compound	symmetry	system	functional	result
ScAgO2	P63/mmc	-	DFT (PBEsol)	bulk modulus B0 137 GPa
rhombohedral CaYB2S6	#148	-	CHGNet 0.3.0 (machine-learned potential)	volume 23 Å^3/atom
tetragonal CrCoPt6	#99	-	PET-OMat-S (machine-learned potential)	volume 15 Å^3/atom
La4SbP2S	P2/m	-	MS0	electronic density of states near the Fermi level (within about 0.2 eV) 0.289 states/eV per atom
trigonal Ta2MoS2Se4	#156	-	DFT (LDA)	volume 20 Å^3/atom
hexagonal UReB3	#194	+2.4% uniaxial strain along [11-20], other dimensions held	rMS-RPBEl	calculated band gap Eg 0.0 eV
monoclinic Ag2SrCaMg2Si2N6	#5	-	MACE-MPA-0+D3(BJ) (machine-learned potential)	modulus of rigidity (Hill average) 68.30 GPa; Young's modulus E in the Hill approximation 172.5 GPa; Poisson's ratio νH in the Hill approximation 0.263; isotropic aggregate VP 6.521 km s⁻¹; transverse acoustic velocity vT in polycrystalline form 3.697 km s⁻¹; Debye temperature ΘD from the average sound velocity 525.5 K
Nb16CuPt	Cmmm	+1.6% biaxial strain in the (010) plane	PET-OMat-S (machine-learned potential)	volume 18 Å^3/atom
U2Ru3Al	P63/mmc	-	PBEsol+SOC	calculated band gap Eg 0.0 eV
orthorhombic Sc4BiSe3	#47	-	PET-OMat-S (machine-learned potential)	modulus of rigidity (Hill average) 34.53 GPa; Young's modulus E in the Hill approximation 89.35 GPa; Poisson's ratio νH in the Hill approximation 0.294; isotropic aggregate VP 4.512 km s⁻¹; transverse acoustic velocity vT in polycrystalline form 2.439 km s⁻¹; Debye temperature ΘD from the average sound velocity 287.6 K
GePBr	P63mc	at 1 GPa	rev-vdW-DF2	volume 22 Å^3/atom
rhombohedral SrZnGe2O6	#148	-	SOGGA	volume 13 Å^3/atom